First-principles data

According to r²SCAN+rVV10, the band of the antisymmetric deformation of CH3 bonded to C (mixed with the antisymmetric deformation of CH3 bonded to N; scissor of CH2 bonded to C and N; 10 modes per cell) at the reacting site after the step Hf(NEtMe)4 → Hf(NEtMe)3* + NEtMe* on bare β-Si3N4(0001) (1.5 nm² cell) (remark: such values missed their lab check in r2SCAN+rVV10; the product may have lower forms) has an intensity-weighted mean harmonic frequency of 1463 cm⁻¹ and a vibrational wavenumber in the harmonic approximation with hydrogen exchanged for deuterium of 1056 cm⁻¹.
According to r²SCAN with HSE06 band edges, interstitial Ta in tetragonal PbTiO3 (P4mm) (in the growth that favours it most, with chemical potentials relative to the elements of -4.48 eV for Ta) (remark: a lower state may be missing; the guest may have taken a host atom's site; not checked against measurements) has a defect formation energy at the valence band maximum (q = +4) of -2.42 eV and a defect formation energy at the valence band maximum (q = +2) of 2.54 eV.
According to rev-vdW-DF2, CHC(C)O adsorbed on Rh(211) precovered with 5.6 O per nm² (1.07 nm² cell) (remark: this method missed its lab check on clean surfaces; the search may have missed a lower arrangement of the layer) has a formation energy (gas-phase references: CH4, H2O, H2) of 4.30 eV and a shift in adsorption energy vs. the clean surface (positive if weaker) of 0.85 eV.
According to HSE06 on r²SCAN geometries, the F-43m phase of GaAs with Ge-for-As substitution at 6.25% of the As positions (doping level 1.4×10²¹ cm⁻³) (periodic array of neutral dopants, at the undoped r2SCAN lattice, no spin-orbit coupling) (remark: not checked against measurements) has an E_VBM − E_F of 0.322 eV and a depth of the Fermi level below the CBM of 1.547 eV.
At the r2SCAN level, an In atom (with a share of the trapped electrons; neighbours O at 2.07, 2.20, 2.28 and 2.44 Å; nearest metal Ga at 2.57 Å; 2.84 Å from the defect) at interstitial H (charge -1; as a hydroxyl; nearest metals Ga at 2.4 Å, Ga at 2.5 Å, Zn at 2.6 Å, Zn at 2.7 Å and In at 2.8 Å) in a-InGaZnO (In:Ga:Zn = 1:3:2) (remark: such values missed their lab check, which had only other elements; a learned potential made the glass; metals trap two of the electrons, and in HSE06 such forms are almost never as stable as charge +1) shows an indium-115 quadrupolar coupling C_Q of -508 MHz and an EFG asymmetry parameter η of 0.12.
According to ωB97M-V//ωB97X-D3(BJ), the gas-phase unimolecular decomposition of the PdO2 cation to PdO + O⁺ (remark: not checked against measurements; spin-contaminated) has a D(0 K) of 6.04 eV.
At the LAK on r²SCAN geometries level, an O atom (neighbours Ga at 1.82 Å (which has 4 O), Zn at 1.86 Å (3 O), Zn at 1.88 Å (3 O); 3.32 Å from the defect) at an O vacancy (charge 0; the missing O was bonded to 1 In, 1 Ga and 1 Zn; nearest metals In at 1.7 Å, Ga at 1.7 Å, Zn at 2.4 Å, Ga at 3.0 Å and Zn at 3.7 Å) in amorphous InGaZnO4 of low density (4.75 g/cm³) (remark: such values missed their lab check; a learned potential made the glass) shows a ¹⁷O quadrupole coupling C_Q (eQV_zz/h) of 4.76 MHz and an EFG asymmetry parameter η of 0.14.
At the transition-state theory on rev-vdW-DF2//r²SCAN+rVV10 level, the etch step *Cu + *Cl → CuCl(g) (the Cu is an adatom, and takes Cl from the terrace) on Cu(111) with 1.1 Cl per nm² on its terrace (0.88 nm² cell) (remark: not checked against measurements; a higher saddle may lie on the way; the products lie above the transition state) shows a base-10 logarithm of the rate constant over the barrier, in s⁻¹, at 25 °C of 10.5, a base-10 logarithm of the rate constant over the barrier, in s⁻¹, at 250 °C of 11.3 and a base-10 logarithm of the rate constant over the barrier, in s⁻¹, at 600 °C of 11.8.
According to transition-state theory on optB88-vdW//r²SCAN+rVV10, the reaction C3H7ClSi* → C3H7* + ClSi* at a full inhibitor layer of trichloro(propyl)silane (bound by Si(nPr)Cl3 → SiC3H7Cl* + 2 Cl*; 1.3 per nm²) on pristine Ru(0001) (1.57 nm² cell) (remark: r2SCAN+rVV10 missed its lab check on layers' densities and losses; a higher saddle may lie on the way; an unconfirmed saddle; the products may lie far above their lowest places; with estimated vibrations) has a log10(k_−1/s⁻¹) for the reverse step at 250 °C of 9.0.
At the transition-state theory with Eckart tunneling on ωB97M-V//ωB97X-D3(BJ) level, the gas-phase reaction HF + Si(NH2)3 → H + SiF(NH2)3 (second reactant: a molecular model of a K centre, which is a threefold Si with an unpaired electron; surface modeled: silicon nitride) (remark: not checked against measurements) shows a log₁₀ of the second-order rate constant (cm³ molecule⁻¹ s⁻¹) in the infinite-pressure limit at 100 °C of -18.4, a log₁₀ of the second-order rate constant (cm³ molecule⁻¹ s⁻¹) in the infinite-pressure limit at 200 °C of -17.3, a log₁₀ of the second-order rate constant (cm³ molecule⁻¹ s⁻¹) in the infinite-pressure limit at 300 °C of -16.6 and a log₁₀ of the second-order rate constant (cm³ molecule⁻¹ s⁻¹) in the infinite-pressure limit at 400 °C of -16.1.
According to HSE06, Mo replacing Si in 3C-silicon carbide (in its lowest form at each charge) (remark: not checked against measurements) has an elastic dipole P at charge 0, with P_ij = P δ_ij (positive for expansion of the host) of 10.8 eV.
According to HSE06 (partly with r²SCAN force constants) + T-matrix and Boltzmann transport, Be replacing Si in zinc blende Ge0.5Si0.5 (ordered model, charge -2, no free-carrier scattering, 1e20 defects/cm³) (remark: the same calculation in r2SCAN missed its lab check on dopants that give free carriers; the change in the bonds probably reaches beyond the atoms calculated; the real, disordered material conducts heat much less well) has a mean defect scattering rate of 0.5 THz phonons of 0.0040 ns⁻¹, a mean defect scattering rate of 1 THz phonons of 0.063 ns⁻¹, a mean defect scattering rate of 1.5 THz phonons of 0.34 ns⁻¹, a mean defect scattering rate of 2 THz phonons of 1.4 ns⁻¹, a mean defect scattering rate of 3 THz phonons of 17 ns⁻¹ and a mean defect scattering rate of 4 THz phonons of 15 ns⁻¹.
At the RPBE//r²SCAN+rVV10 level, the reaction La* + 3 F* + 2 pyridine(g) → La vacancy + LaF3(py)2(g) (py = pyridine) at a top La atom (originally bonded to 9 F) on (0001) facet of LaF3 (1.33 nm² cell) (remark: not checked against measurements) shows an overall ΔE per removed atom of 1.73 eV.
At the CCSD(T)//ωB97X-D3(BJ) level, the Si(SiH3)F⁺ + F + 2e⁻ channel in electron ionization of gaseous Si(SiH3)F2 (remark: not checked against measurements) shows a thermochemical threshold at 0 K of 13.66 eV.
At the B3LYP-D4/C-PCM level, the first intermediate in the aqueous cleavage of the Si-O bond of Si(OH)2F-OSiH3 (a cluster model of SiO2) by water (helped by H3PO4) (3 further explicit waters, etchant at 1 mol/L, associative path; at this point: adduct) shows a d(Si–O) for the bond to the leaving group of 1.640 Å.
According to DD-r²SCAN, a Si vacancy in hafnon (hafnium silicate) (in its lowest form at each charge) (remark: not checked against measurements) has a trace of the relaxation volume tensor for q = -1, E_F at the VBM of 3.7 Å³ and a relaxation volume (charge state -1, electron reservoir at the CBM) of -0.2 Å³.
At the r2SCAN level, a Zn atom (bonded to 4 O; 3.78 Å from the defect) at interstitial H (charge +1; as a hydroxyl; nearest metals Ga at 2.4 Å, Zn at 2.4 Å, Zn at 2.6 Å, Ga at 3.2 Å and Zn at 3.4 Å) in a-InGaZnO (In:Ga:Zn = 1:3:6) (remark: such values missed their lab check; a learned potential made the glass) shows a ⁶⁷Zn quadrupole coupling constant (C_Q) of 22.6 MHz and an EFG asymmetry parameter η of 0.59.
At the r²SCAN+rVV10 level, cubic rocksalt (B1) AlN with calcium and vanadium substituting 25% and 12.5% of the cations, respectively (stress-free, one quasi-random Al30Ca12V6N48 cell) shows an effective coordination of Al atoms of 4.6, a mean bond length at Al sites of 1.996 Å, an effective coordination of V atoms of 3.8, a mean bond length at V sites of 1.853 Å, an effective coordination of Ca atoms of 5.5 and a mean bond length at Ca sites of 2.348 Å.
According to ωB97M-V//ωB97X-D3(BJ), gaseous RhF(OH)⁺ (triplet, cation of: fluoro(hydroxo)rhodium) (remark: the singlet is spin-contaminated, so the true gap is probably about twice this) has a ΔE_elec(singlet − triplet) of 0.26 eV.
At the PBEsol level, HfO2:Sc (Pca2₁, 12.5% cation-site substitution, 3.12% of O sites vacant for charge balance) (stress-free, one quasi-random Hf28Sc4O62 cell, single domain, axis 1 the long one and 3 along the polarization as counted from fluorite) (remark: not checked against measurements) shows a piezoelectric coefficient d33 of -1.5 pm/V, a piezoelectric coefficient d31 of -1.2 pm/V, a piezoelectric coefficient d32 of -1.6 pm/V, a piezoelectric coefficient d15 of -0.9 pm/V, a piezoelectric coefficient d24 of 8.1 pm/V and a d33,f with in-plane substrate clamping, along c of -2.37 pm/V.
According to transition-state theory on r²SCAN+rVV10, dicarbonyl(methylcyclopentadienyl)(nitrosyl)molybdenum adsorbed on a full inhibitor layer of butanethiol (bound by BuSH → C4H9S* + ½ H2; 5.9 per nm²) on pristine Mo(110) (1.54 nm² cell, gas at 10 Pa) (remark: not checked against measurements; with estimated vibrations) has a log10 θ_mol,eq (fractional, non-reactive) at 250 °C of -10.5.
At the optB88-vdW on rev-vdW-DF2 geometries level, an ordered monolayer of the carboxylic acid C13H10O2 (R-COOH → RCOO* + H*, R = biphenyl-4-yl, H* on a surface anion) on pristine (0001) face of the α polymorph of Al2O3 (remark: this kind of calculation missed its lab check) shows a grafting density giving the lowest per-molecule energy (of 2.56, 3.41 and 5.11) of 3.41 molecules/nm².
According to r2SCAN, W segregant at the O-terminated Mo(110)/SiO2(0001) coincidence interface (SiO2 as α-quartz) (one solute atom per 1.19 nm², matched at 17:6 surface cells, rotated by 4.7°, SiO2 strained by -0.9% and -4.3%) (remark: this method missed its lab check; an idealized interface, with no sites tried inside the SiO2; the partner has distorted; the conductor would break within itself first; the fracture surfaces are metastable; the bare oxygen-rich face may have a lower form) has a change in Griffith work of interfacial separation per solute atom (Rice-Wang, negative if embrittling), solute on the molybdenum fracture surface of 0.02 eV and an areal change in interface separation energy caused by the solute, solute left on the Mo surface of 0.00 J/m^2.
At the LAK on r²SCAN geometries level, an O atom (bonded to 1 In, 1 Ga and 1 Zn; 3.21 Å from the defect) at interstitial H (charge -1; as H on metal; nearest metals In at 1.8 Å, In at 1.9 Å, Zn at 2.2 Å, Zn at 2.9 Å and Zn at 3.2 Å) in amorphous In-Ga-Zn oxide (In:Ga:Zn = 1:1:2) (remark: such values missed their lab check; a learned potential made the glass; usually not the lowest form at this charge; includes a lasting rearrangement of the glass) shows a ¹⁷O quadrupole coupling C_Q (eQV_zz/h) of -3.16 MHz.